Glide on (111) with slip vector 1/2[1-10] in indium arsenide (space group No. 216) (in the shuffle set, with 2×10²⁰ free holes per cm³) was studied in PBEsol on r²SCAN geometries (remark: not checked against measurements), where its γ_usf, relaxed parallel as well as perpendicular to the slip plane equals 660 mJ/m².

Glide on (110) with slip vector 1/2[1-10] in indium antimonide (space group No. 216) was studied in r²SCAN (remark: not checked against measurements), where its unstable stacking-fault energy, relaxed only along the normal equals 884 mJ/m², its normalised shear displacement at the peak of the γ-line, out-of-plane relaxation only equals 0.5 and its maximum restoring stress, relaxation along the plane normal only equals 6.29 GPa.

Within RPBE on r²SCAN geometries, glide on (0001) with slip vector 1/3[1-100] in zirconium (space group No. 194) (remark: not checked against measurements) is found to have an unstable stacking-fault energy, relaxed only along the normal of 290 mJ/m² and a generalised stacking fault energy at complete slip, with relaxation restricted to the normal direction of 230 mJ/m².

Within RPBE on r²SCAN geometries, glide by [100] on the (010) slip plane of tin (space group No. 141) (remark: not checked against measurements) is found to have an unstable stacking-fault energy, relaxed only along the normal of 223 mJ/m².

Within HSE06 on r²SCAN geometries, slip by 1/2[1-10] on (111) in ZnSe (space group F-43m) (in the shuffle set) (remark: not checked against measurements) is found to have an unstable stacking-fault energy, relaxed only along the normal of 840 mJ/m².

Within PBEsol on r²SCAN geometries, glide by [100] on the (001) slip plane of zirconium disilicide (space group No. 63) (between atomic planes 1.83 Å apart, axes c < a < b) (remark: not checked against measurements) is found to have a γ_usf, relaxed parallel as well as perpendicular to the slip plane of 1392 mJ/m².

Within r²SCAN, glide by [100] on the (010) slip plane of titanium disilicide (space group No. 63) (between atomic planes 1.58 Å apart, axes a < c < b) (remark: not checked against measurements; this method probably overstates the magnetism; the true top may lie between two points) is found to have an unstable stacking-fault energy, relaxed only along the normal of 2128 mJ/m², a normalised shear displacement at the peak of the γ-line, out-of-plane relaxation only of 0.37 and a maximum restoring stress, relaxation along the plane normal only of 28.52 GPa.

Glide by [001] on the (110) slip plane of IrAl (space group No. 221) was studied in LDA on r²SCAN geometries (remark: not checked against measurements; the true top may lie between two points), where its γ_usf, relaxed parallel as well as perpendicular to the slip plane equals 774 mJ/m².